Simulation summary

crystal & symmetry & case & method & result \\
\hline
MgZn2O3 & P3m1 & -3% uniaxial strain along [1-100], other dimensions held & rigid-ion Morse (force field) & energy relative to the unstrained cell 6.687 meV/atom; uniaxial stress, positive in tension -6.128 GPa \\
ZrAsBr & - & 2D sheet, +2% equibiaxial in-plane strain & DFT-PBE & energy relative to the unstrained cell 5.912 meV/atom; mean in-plane stress, positive in tension 1.132 N/m \\
51R-SiC & - & biaxially strained by +3% in the (0001) plane & Tersoff (force field) & energy relative to the unstrained cell 32.26 meV/atom; mean in-plane stress, positive in tension 16.10 GPa \\
ZnGeN2 & No. 160 & biaxially strained by -1.6% in the (0001) plane & PET-MAD-S 1.6 (machine-learned potential) & energy relative to the unstrained cell 7.216 meV/atom; mean in-plane stress, positive in tension -6.442 GPa \\
ScVAlC & P-6m2 & -2% uniaxial strain along [11-20] & PET-OMat-S (machine-learned potential) & energy relative to the unstrained cell 3.268 meV/atom; uniaxial stress, positive in tension -3.623 GPa \\
rubidium palladium carbide Rb2PdC2 & No. 164 & biaxially strained by -0.75% in the (0001) plane & PET-MAD-S 1.6+D3(BJ) (machine-learned potential) & energy relative to the unstrained cell 0.570 meV/atom; mean in-plane stress, positive in tension -0.490 GPa \\
InGa2PBi2 & No. 119 & +2% strain along the [100] axis, no transverse cell relaxation & SevenNet-0 (machine-learned potential) & energy relative to the unstrained cell 1.328 meV/atom; uniaxial stress, positive in tension 0.689 GPa \\
ordered Hf0.25Ti0.75Si & No. 6 & biaxially strained by -0.75% in the (001) plane & PET-OMAD-S (machine-learned potential) & energy relative to the unstrained cell 1.433 meV/atom; mean in-plane stress, positive in tension -2.037 GPa \\